crystal, symmetry, case, theory, work of adhesion to Al(001) by r2SCAN [J/m²]
La2NBr, R-3m, partner: Al(001), DFT-r2SCAN, 1.91